First-principles data

Calculations on GaAlN2 [P3m1] with GGA-PBE yield a K0 of 183 GPa.
With MACE-MPA-0 (machine-learned potential), we obtain for In2Ga3Sb5 [R3m] a volume per atom of 32.3 A^3/atom.